Simulation summary

C [Fd-3m], Y on C's site, neutral, 1 unpaired electron by r2SCAN + T-matrix (remark: not checked against measurements; leaves out scattering by the defect's spin or reorientation; rough, as a distortion around the defect is nearly unstable) -> frequency of resonant phonon scattering 2.1 THz
indium gallium zinc oxide (ZnInGaO4) [R3m], Zr incorporated on the In sublattice, ordered structure, +1 charge state by r2SCAN + T-matrix (remark: not checked against measurements; the defect's scattering is probably a little low; a weak resonance can come from the cell's size; the change in the bonds probably reaches beyond the atoms calculated; the real, disordered material conducts heat much less well) -> frequency of resonant phonon scattering 2.3 THz
diamond-cubic Ge [Fd-3m], Bi on Ge's site, charge +1 by r2SCAN + T-matrix (remark: not checked against measurements) -> frequency of resonant phonon scattering 1.6 THz
zinc-blende GaAs [F-43m], interstitial P, charge +1 by PBEsol (partly with r2SCAN force constants) + T-matrix (remark: not checked against measurements; the defect's scattering is probably a little low; a weak resonance can come from the cell's size; from a small supercell, whose images affect the defect strongly) -> frequency of resonant phonon scattering 1.1 THz
wurtzite aluminum nitride, Ta incorporated on the Al sublattice, q = +2 by r2SCAN + T-matrix (remark: not checked against measurements; the defect's scattering is probably a little low; a weak resonance can come from the cell's size) -> frequency of resonant phonon scattering 3.3 THz
3C-silicon carbide [F-43m], Ta interstitial, q = +3 by PBEsol (partly with r2SCAN force constants) + T-matrix (remark: not checked against measurements; the defect's scattering is probably a little low; a weak resonance can come from the cell's size; from a small supercell, whose images affect the defect strongly; rough, as a distortion around the defect is nearly unstable) -> frequency of resonant phonon scattering 2.6 THz
zinc blende boron phosphide, Cu interstitial, q = +1 by HSE06 (partly with r2SCAN force constants) + T-matrix (remark: not checked against measurements) -> frequency of resonant phonon scattering 4.0 THz
B4 zinc oxide, Au incorporated on the Zn sublattice, relaxed off-site Au configuration, -1 charge state by r2SCAN + T-matrix (remark: not checked against measurements; the defect's scattering is probably a little low; a weak resonance can come from the cell's size) -> frequency of resonant phonon scattering 1.5 THz